* ScMgZn11 (C2/m): r2SCAN meta-GGA number of electrons in occupied 3d states per Sc atom 2.4, centre of gravity of the occupied Sc 3d states with respect to the Fermi energy -1.48 eV, number of electrons in occupied 3d states per Zn atom 10, centre of gravity of the occupied Zn 3d states with respect to the Fermi energy -7.82 eV